DFT results

r²SCAN run on β-Si3N4 (space group P6_3/m), Mg-on-Si substitution, spin magnetic moments of 1 and 0 μB in charge states -1 and -2, respectively (remark: from an extrapolated curve; such values missed their lab check) finished: Franck–Condon relaxation energy in charge state -1 after a vertical transition from charge state -2 = 0.57 eV, Huang–Rhys factor S for relaxation in charge state -1 from the geometry of charge state -2 = 7.7
r²SCAN+rVV10 with HSE06 band edges run on cristobalite-like GeSe2 (space group I-42d), As-on-Ge substitution (remark: a charge may not be stable; such peaks were too low in GaN; this method missed its lab check on levels) finished: emission peak energy for radiative electron capture in charge state 0 = 0.78 eV
PBEsol run on HfAl (space group Cmcm), hafnium–aluminum divacancy (remark: not checked against measurements) finished: binding energy of the complex (Al vacancy and Hf vacancy, energy cost of separating the pair) = 0.58 eV
RPBE on rescaled rev-vdW-DF2 geometries run on Cu_Si in ZrSi2(021) (Si-terminated, top-plane site), axes c < a < b (remark: the same calculation in rev-vdW-DF2 missed its lab check on pure metals) finished: substitution energy of Cu for Si relative to bulk Cu and bulk Si = 0.96 eV
r²SCAN ΔSCF on r²SCAN+rVV10 geometries run on bare Cu(111) slab, C atom (bonded to H, C and S; one of 2 alike) of intact adsorbed thiophene, adsorbed at a surface density of 1.14 × 10¹⁴ per cm² (remark: not checked against measurements) finished: core-level C 1s binding-energy shift (relative to C bonded to H, C and S in gaseous thiophene, after adding the adsorbate-free surface's work function) = -1.08 eV, initial-state part of the C 1s shift (relative to C bonded to H, C and S in gaseous thiophene, after adding the adsorbate-free surface's work function) = 1.80 eV, final-state (screening) part of the C 1s shift (relative to C bonded to H, C and S in gaseous thiophene, after adding the adsorbate-free surface's work function) = -2.88 eV
PBE0-D3(BJ)//ωB97X-D3(BJ) run on the gas-phase dissociative electron attachment e⁻ + InMeF2 → InF2⁻ + CH3 (remark: not checked against measurements) finished: reaction threshold energy from thermochemistry at 0 K = -0.44 eV
a collision-limit estimate on CCSD(T)//PBE0-D3(BJ) run on the gas-phase reaction Nb(NtBu)Me3 → Nb(NtBu)Me2 + Me (remark: not checked against measurements) finished: log10 of an upper bound on the high-pressure rate constant in s⁻¹ at 200 °C = -15.0, log10 of an upper bound on the high-pressure rate constant in s⁻¹ at 300 °C = -9.2, log10 of an upper bound on the high-pressure rate constant in s⁻¹ at 400 °C = -5.0
ωB97X-D3(BJ) run on gas-phase ligand-exchange reaction TiF4 + SiH3N(CH3)2 → Ti(N(CH3)2)F3 + SiH3F finished: ΔS of reaction at 1 bar and 298 K = 7.3 J/(mol K), ΔZPE of reaction = -1.2 kJ/mol
r²SCAN+rVV10 run on Cl-covered Si(001)-2×1, neutral Bi atom on Si's site, 2.36 nm² cell (remark: this method missed its lab check) finished: E_seg(9→6), negative = favourable = 0.01 eV, segregation energy from the ninth atomic layer to the top atomic layer, with that site's Cl gone to the gas as ½ Cl2 (negative if favourable) = -0.10 eV
rev-vdW-DF2 run on CH2CHCHC adsorbed on Al/Sc-terminated Al3Sc(111) finished: net adsorbate charge (Bader partitioning of the electron density) = -2.39 e, Δφ on adsorption at 1.16 nm² per adsorbate = -0.13 eV, ω_max of the adsorbate (harmonic) = 3068 cm^-1
ωB97M-V/SMD//B3LYP-D4 with 12 explicit outer waters and a learned potential's vibrations run on the aqueous conversion of [Pb(NO3)2(H2O)2] (square pyramidal, singlet, ligand bound by 3 O) to [Pb(NO3)2(H2O)4] (pentagonal pyramidal, singlet, ligand bound by 2 O), balanced by liquid water; ligand, in any protonation state: nitrate (remark: not checked against measurements; unsure by about 10 kJ/mol) finished: ΔG⦵ at 25 °C = 9.0 kJ/mol
r²SCAN with semicore states run on amorphous multicomponent oxide with In, Ga and Zn cations in a mole ratio of 3:1:1, O atom (bonded to 2 In and 1 Zn at 1.97 to 2.26 Å), pristine structure from quench run 2 (remark: such values missed their lab check; a learned potential made the glass) finished: oxygen-17 quadrupolar coupling C_Q = 3.47 MHz
LAK run on FeSi-type PtAl, relaxed using the r2SCAN functional finished: specific Sharvin conductance, (001) plane = 0.191 ×10¹⁵ S/m², specific Sharvin conductance, (110) plane = 0.185 ×10¹⁵ S/m², specific Sharvin conductance, (111) plane = 0.190 ×10¹⁵ S/m²
r²SCAN run on amorphous multicomponent oxide with In, Ga and Zn cations in a mole ratio of 4:2:3, 11 non-hydroxyl O atoms (those within 4 Å of the defect) at interstitial H (charge -1; as a hydroxyl; nearest metals Zn at 2.5 Å, In at 2.7 Å, In at 2.7 Å, In at 2.9 Å and Ga at 3.1 Å) (remark: not checked against measurements; a learned potential made the glass; it may ionize in a larger cell; metals trap two of the electrons, and in HSE06 such forms are almost never as stable as charge +1; without the cell's charged background, about 0.2 eV higher per unit of positive charge) finished: average initial-state O 1s BE shift vs. the same atoms in the defect-free cell = -0.03 eV
ωB97M-V/SMD//B3LYP-D4 with 12 explicit outer waters run on acid dissociation [SeO(OH)2] ⇌ [SeO2(OH)]⁻ + H⁺ in water (remark: this method missed its lab check; the method's mean absolute error on like measurements is 1.6 log units) finished: −log Ka at 25 °C = 3.2, ΔrG° at 25 °C = 18.0 kJ/mol
PBEsol on r²SCAN geometries run on RhAl (space group Pm-3m), vacancy on the Rh sublattice at the (110) antiphase domain boundary, fault vector 1/2[1-11], slid laterally off the ideal configuration (remark: not checked against measurements; the reference site may not be converged) finished: ΔE_seg (site adjacent to the fault plane, nearest position, negative = segregation favored) = 0.104 eV
optB88-vdW//rev-vdW-DF2 run on C6H6 adlayer on the Al-terminated γ-TiAl(110) surface, surface cell area 1.37 nm² (remark: not checked against measurements; at best metastable in rev-vdW-DF2; a forced packing, past saturation) finished: mean energy of adsorption per adsorbed species at 4.4 nm⁻² (more negative = stronger binding, zero = unbound) = 1.17 eV
scalar-relativistic r²SCAN run on F + Sr system (two neutral atoms in free space), lowest-energy electronic solution found, vs. two non-interacting atoms (remark: not checked against measurements) finished: pair interaction energy at an interatomic distance of 1.6 Å = -2.489 eV, pair interaction energy at an interatomic distance of 1.8 Å = -5.100 eV
RPBE//r²SCAN+rVV10 run on bare Mo(110), reaction Ru(EtCp)(dmpd) → C14H19Ru* + H* (by C-H scission; Ru(EtCp)(dmpd) = (2,4-dimethylpentadienyl)(ethylcyclopentadienyl)ruthenium), 1.12 nm² cell (remark: not checked against measurements) finished: reaction energy from the separated reactants to the adsorbed products = -1.24 eV
PBEsol ΔSCF on r²SCAN+rVV10 geometries run on pristine RuAl(110), surface Ru atom (bonded to 6 Al and 4 Ru, and to N of the adsorbate; 0.1 Å above the adsorbate-free surface's top heavy atom) beside reacted NO (split into N (on Al and Ru) and O (on Al and Ru)), adsorbed at a surface density of 1.00 × 10¹⁴ per cm² (remark: its lab check passed, but had no case like this; other products may be lower) finished: EB(Ru 3d5/2) − EB(substrate Ru 3d5/2) = 0.77 eV
PBE0-D3(BJ)/SMD//B3LYP-D4 with no outer waters run on aqueous conversion of [In(C4H5O6)(H2O)5]²⁺ (octahedral, singlet, ligand bound by 1 carboxyl O, protonated at alcohol O ×2 and carboxyl O) to [In(C4H5O6)(H2O)6]²⁺ (capped trigonal prismatic, singlet, ligand bound by 1 carboxyl O, protonated at alcohol O ×2 and carboxyl O), balanced by liquid water; ligand, in any protonation state: L-tartrate (remark: not checked against measurements) finished: ΔG⦵ at 25 °C = 14.4 kJ/mol
r²SCAN run on Σ13 (431)[-111] symmetric tilt grain boundary in bcc V (remark: this method missed its lab check) finished: specific grain boundary energy = 1.05 J/m², excess volume divided by interface area, δV = -0.02 Å
ωB97M-V without VV10//ωB97X-D3(BJ) run on gaseous TaMeCl3, name: trichloro(methyl)tantalum finished: permanent electric dipole moment = 1.21 D
r²SCAN-D4/SMD//B3LYP-D4 run on aqueous process that converts HCl + Sc(OH)2(OSc(OH)2(H2O))(H2O) to ScCl(OH)2(H2O) + Sc(OH)3(H2O), 1 mol dm⁻³ in pure water, undissociated forms, no explicit solvent (remark: checked against only a few measurements) finished: reaction Gibbs energy ΔrG at 25 °C = -31.9 kJ/mol